Computed values

| crystal | space group | case | method | surface energy γ [J m-2] |
|---|---|---|---|---|
| MgZr3N4 | I4/mmm | (100) facet, slab thickness = 4.5 Å | r²SCAN | 1.6 |